1. crystalline Mo₃NbN₄/HfO₂ interface: r2SCAN meta-GGA (remark: a learned potential made the glass) Φ_m,vac (separated metal slab) 3.632 eV, work of adhesion W_ad for rigid separation 2.267 J/m2